1. Ti4Ga2C3 (R-3m), species: Fe: DFT (r2SCAN) energy released on reaction with solid Fe 0.34 eV per Fe atom, first-step mass gain due to Fe uptake 6.8 %